Simulation summary

According to r2SCAN, Ge3As4 (I-43d) has a ΔE relative to P63/m of -48.35 meV atom⁻¹.
According to BLYP, SrAlGe (P-6m2) has a density of electronic states g(E) within roughly 0.2 eV on either side of the Fermi level of 0.410 states/eV per atom and a mean carrier speed at the Fermi energy of 5.840 10⁵ m/s.